Simulation summary

## LaCoN3 (space group P-1), neutral Co vacancy, 30-atom cell
r²SCAN results
net spin magnetic moment per cell: 1 Bohr magnetons
maximum local spin moment: 1.212 Bohr magnetons